{"compound": "Co4Cu5", "space_group": "No. 139", "method": "DFT-PBEsol", "elastic modulus C13 [GPa]": 168.5, "elastic modulus C33 [GPa]": 247.5, "elastic modulus C44 [GPa]": 115.0, "maximum local spin moment [μB]": 1.611, "Poisson's ratio from the Hill-averaged bulk and shear moduli": 0.329, "longitudinal acoustic velocity (polycrystalline average) [km/s]": 5.628}